First-principles data

We ran DD-r2SCANH with spin-orbit coupling on triclinic Sr(HF)2(HF2)F (P1) and found that its calculated band-gap energy is 13.55 eV.